formula  space group  case  method  remark  result
Si3CGe2  No. 119  -  DFT-LDA  -  calculated band gap 0.00 eV
iron monoaluminide (FeAl)  No. 221  neutral aluminum monovacancy, 32-atom cell  GGA-PBE  -  density of states within about 0.4 eV of the Fermi level 0.912 states/eV per atom; spin polarisation near the Fermi level -33.74 %; net spin moment of the cell 12.36 μB; largest spin moment on one atom 1.738 μB
Mg2Zn3O5  No. 8  aluminum-on-zinc substitution (site 3 of 3), 1 in 9  r2SCAN meta-GGA  -  lattice constant a 5.592 Å; lattice constant b 3.228 Å; lattice constant c 13.24 Å; mean distance from the doped site to its 4 nearest neighbours 1.794 Å; change in volume per atom -0.020 %
TaNbB2  No. 38  (010) facet, 4.9 Å film  GGA-PBEsol  -  density of states within about 0.2 eV of the Fermi level 0.731 states/eV per atom
chalcopyrite CGSe  No. 122  (110) facet, 13.8 Å film  GGA-PBE  -  ionization energy 5.04 eV
WCrSi4  No. 65  (100) facet, 6.6 Å film  SevenNet-0 (machine-learned potential)  -  surface energy 1.48 J/m2
niobium tetratelluride (NbTe4)  No. 124  (110) facet, 14.0 Å film  GGA-PBE  -  surface energy 0.18 J/m2
iron palladium (FePd)  No. 194  neutral iron monovacancy, 36-atom cell  GGA-PBEsol  -  mean outward shift of the defect site's first shell of neighbours 0.009 Å; largest shift of a host atom 0.081 Å
PbHgTe2  No. 160  free-standing 2D crystal, 1 layer  r2SCAN+D3(BJ)  -  formation energy -0.08 eV/atom
Re3Ir  No. 139  neutral iridium monovacancy, 32-atom cell, Re-rich  MACE-MPA-0 (machine-learned potential)  -  formation energy 3.18 eV
Si6Ge5Sn  No. 156  neutral native tin interstitial, 36-atom cell, from the pure elements  GGA-PBEsol  doubtful: it includes the strain energy of another functional's geometry  formation energy 2.21 eV
Al4PSb2As  I-4  -  GGA-PBEsol  doubtful  mean electronic relative permittivity 10.74; long-wavelength refractive index (mean over directions) 3.278